We ran DFT (r2SCAN) on the (3-1-21) surface of Ru3IrGaGe3 in R3 and found that its surface energy is 1.8 J m⁻². When AgFSrTe in #129 is calculated with r2SCAN+rVV10, the formation energy is -2.2 eV atom⁻¹. When Ca2PbZrO6 in P-1 is calculated with r2SCAN, at 300 K with vibrations, the vibrationally corrected r²SCAN volume at 300 K is 14.22 Å^3/atom. We ran hybrid DFT (HSE06) on BaGd7Sc8HO15 in Cm and found that its calculated VBM–CBM gap is 0.6 eV. We ran DFT (r2SCAN) on CRu₃Zr in #221 and found that its bulk modulus is 277 GPa. When As₄Ga₂SiZn in #121 is calculated with DFT (r2SCAN), the volumetric mass density is 5.00 g cm⁻³, the decomposition energy (negative if stable) is 1 meV/atom and the atomisation energy per atom is 3.28 eV atom⁻¹. When BaCu₂S₄Th in #12 is calculated with DFT (r2SCAN), the net magnetization is 0.0 μB/atom. We ran DFT (r2SCAN) on As₂BFe₂Mn₂ in #87 and found that its maximum local moment m_max is 2.95 μB, its Js is 1.36 T, its spin polarization ratio at the Fermi energy (absolute value) is 7 % and its energy of the lowest non-ferromagnetic order relative to the ferromagnetic state is 86.4 meV per magnetic atom.